DFT results

[DFT-LDA] 1T-platinum disulfide, -3% biaxial strain in the (10-10) plane: E_strained − E_unstrained = 15.91 meV per atom, average in-plane stress (σ_xx + σ_yy)/2 (tensile > 0) = -5.186 GPa
[MACE-MPA-0 (machine-learned potential)] Cd5 Se3 Te2 (R3m, rhombohedral), +1.5% uniaxial strain along [0001], other dimensions held: E_strained − E_unstrained = 1.448 meV per atom, tension-positive uniaxial stress = 0.935 GPa
[r²SCAN+D3(BJ)-ATM] Br4 Cs1 Ge1 Rb1 (I4mm, tetragonal), +2% biaxial strain in the (110) plane, other dimensions held: E_strained − E_unstrained = 3.747 meV per atom, average in-plane stress (σ_xx + σ_yy)/2 (tensile > 0) = 0.758 GPa
[PET-OMat-S (machine-learned potential)] TiPd7 (Fm-3m), +3% biaxial strain in the (001) plane, other dimensions held: E_strained − E_unstrained = 28.35 meV per atom, average in-plane stress (σ_xx + σ_yy)/2 (tensile > 0) = 9.260 GPa
[GFN1-xTB (tight binding)] rocksalt lead selenide (Fm-3m, cubic), -0.5% biaxial strain in the (110) plane: E_strained − E_unstrained = 0.699 meV per atom, average in-plane stress (σ_xx + σ_yy)/2 (tensile > 0) = -0.893 GPa
[SevenNet-l3i5+D3(BJ) (machine-learned potential)] Al1 Lu1 O6 Y2 (R-3, rhombohedral), +1% biaxial strain in the (10-10) plane: E_strained − E_unstrained = 1.972 meV per atom, average in-plane stress (σ_xx + σ_yy)/2 (tensile > 0) = 2.593 GPa
[DFT (PBEsol)] YScIn2N4 (P4mm), -1% uniaxial strain along [001]: E_strained − E_unstrained = 0.928 meV per atom, tension-positive uniaxial stress = -2.346 GPa
[r2SCAN meta-GGA] TiSi3C4 (Amm2), +2% biaxial strain in the (001) plane, other dimensions held: E_strained − E_unstrained = 12.48 meV per atom, average in-plane stress (σ_xx + σ_yy)/2 (tensile > 0) = 8.837 GPa
[r2SCAN meta-GGA] C7 Mo2 Si2 Ti3 (R3m, rhombohedral), -2.25% biaxial strain in the (0001) plane, other dimensions held: E_strained − E_unstrained = 17.93 meV per atom, average in-plane stress (σ_xx + σ_yy)/2 (tensile > 0) = -10.89 GPa
[DFT (PBEsol)] Na3TeF (Pm-3m), -0.8% biaxial strain in the (001) plane: E_strained − E_unstrained = 0.674 meV per atom, average in-plane stress (σ_xx + σ_yy)/2 (tensile > 0) = -0.584 GPa
[MS1] Al1 B2 In1 N4 (Pm, monoclinic), -0.75% uniaxial strain along [001]: E_strained − E_unstrained = 0.678 meV per atom, tension-positive uniaxial stress = -2.870 GPa
[PET-OMat-S (machine-learned potential)] chalcostibite copper antimony disulfide, +3.6% uniaxial strain along [100]: E_strained − E_unstrained = 6.690 meV per atom, tension-positive uniaxial stress = 2.825 GPa
[PET-OMat-S (machine-learned potential)] Cr3N (P6322), -4.5% biaxial strain in the (0001) plane, other dimensions held: E_strained − E_unstrained = 87.65 meV per atom, average in-plane stress (σ_xx + σ_yy)/2 (tensile > 0) = -35.82 GPa
[DFT-LDA] Al2 N1 P1 (R3m, rhombohedral), -4.5% biaxial strain in the (0001) plane: E_strained − E_unstrained = 38.54 meV per atom, average in-plane stress (σ_xx + σ_yy)/2 (tensile > 0) = -9.332 GPa
[PET-OMAD-S+D3(BJ) (machine-learned potential)] rutile germania (P4_2/mnm, tetragonal), +1.6% uniaxial strain along [110]: E_strained − E_unstrained = 3.076 meV per atom, tension-positive uniaxial stress = 6.487 GPa
[r2SCAN meta-GGA] Ge1 Ir1 Ta1 (F-43m, cubic), +0.8% biaxial strain in the (110) plane: E_strained − E_unstrained = 2.468 meV per atom, average in-plane stress (σ_xx + σ_yy)/2 (tensile > 0) = 2.796 GPa
[PET-OMat-S (machine-learned potential)] Cd3 Mg1 S1 Se3 (R3m, rhombohedral), +2% biaxial strain in the (0001) plane: E_strained − E_unstrained = 5.780 meV per atom, average in-plane stress (σ_xx + σ_yy)/2 (tensile > 0) = 1.603 GPa
[r²SCAN+rVV10] YSi2 (yttrium disilicide) (P6/mmm, hexagonal), +2.4% uniaxial strain along [1-100] (remark: doubtful): E_strained − E_unstrained = -6.002 meV per atom
[MEAM (force field)] Cu3Au-type PtCu3, +2.4% biaxial strain in the (001) plane: E_strained − E_unstrained = 5.452 meV per atom, average in-plane stress (σ_xx + σ_yy)/2 (tensile > 0) = 2.734 GPa
[DFT (PBEsol)] GeSi3 (Pmmn), +3% biaxial strain in the (001) plane: E_strained − E_unstrained = 17.35 meV per atom, average in-plane stress (σ_xx + σ_yy)/2 (tensile > 0) = 4.265 GPa
[MS-B86bl] ZrO2 (P42/nmc), -1% uniaxial strain along [001]: E_strained − E_unstrained = 1.036 meV per atom, tension-positive uniaxial stress = -2.443 GPa
[PET-OMat-S+D3(BJ) (machine-learned potential)] Al1 Co1 Mn2 (F-43m, cubic), -3% biaxial strain in the (110) plane: E_strained − E_unstrained = 30.44 meV per atom, average in-plane stress (σ_xx + σ_yy)/2 (tensile > 0) = -15.47 GPa
[SevenNet-l3i5 (machine-learned potential)] Ta1 W5 (Cmmm, orthorhombic), -3.6% uniaxial strain along [001], other dimensions held: E_strained − E_unstrained = 29.69 meV per atom, tension-positive uniaxial stress = -16.88 GPa
[GFN1-xTB (tight binding)] B4 N3 P1 (Cm, monoclinic), -1.5% biaxial strain in the (001) plane, other dimensions held: E_strained − E_unstrained = 7.982 meV per atom, average in-plane stress (σ_xx + σ_yy)/2 (tensile > 0) = -11.95 GPa